Simulation summary

According to PBEsol + Boltzmann transport, fcc Ir(110) with one adsorbed C atom per cell (125 Å² surface cell) (remark: the same calculation in r2SCAN missed its lab check) has a fraction of drift momentum lost in surface scattering, 1 - p (0 if specular) of 0.614, a resistivity increase due to surface scattering times film thickness, per surface, for thick films, averaged over the direction of current flow of 4.26 μΩ cm nm, a (ρ − ρ_bulk)·d per surface of a thick film, current parallel to [1-10] of 3.43 μΩ cm nm, a (ρ − ρ_bulk)·d per surface of a thick film, current parallel to [001] of 5.09 μΩ cm nm, a diffuse scattering cross section per defect of 15.7 Å² and a Δ(ρd) at 1 defect/nm², relative to the clean surface of 1.09 μΩ cm nm. At the PBEsol + Boltzmann transport level, the (100) surface of body-centered cubic tungsten with 8.1 fluorine atoms per square nanometer randomly deposited and then annealed (2-sample average, 161 Å² lateral cell) (remark: the same calculation in r2SCAN missed its lab check; the bare face reconstructs in this cell) shows a fraction of drift momentum lost in surface scattering, 1 - p (0 if specular) of 0.708 and a resistivity size-effect coefficient per surface, Δρ × t, thick-film limit of 12.25 μΩ cm nm. At the LAK + Boltzmann transport level, fcc Cu(111) with one surface Cu vacancy per cell (A = 89 Å² per surface cell) (remark: the same calculation in r2SCAN missed its lab check) shows a fraction of drift momentum lost in surface scattering, 1 - p (0 if specular) of 0.322, a resistivity size-effect coefficient per surface, Δρ × t, thick-film limit of 3.78 μΩ cm nm, a diffuse scattering cross section per defect of 10.5 Å² and a Δ(ρd) at 1 defect/nm², relative to the clean surface of 1.23 μΩ cm nm. At the r2SCAN + Boltzmann transport level, Al adatom on bcc Mo(211), one per surface cell (A = 146 Å² per surface cell) (remark: this method missed its lab check) shows a fraction of drift momentum lost in surface scattering, 1 - p (0 if specular) of 0.572, a resistivity increase due to surface scattering times film thickness, per surface, for thick films, averaged over the direction of current flow of 6.56 μΩ cm nm, a (ρ − ρ_bulk)·d per surface of a thick film, current parallel to [1-1-1] of 5.79 μΩ cm nm, a (ρ − ρ_bulk)·d per surface of a thick film, current parallel to [01-1] of 7.34 μΩ cm nm, a diffuse scattering cross section per defect of 27.5 Å² and a Δ(ρd) at 1 defect/nm², relative to the clean surface of 3.16 μΩ cm nm.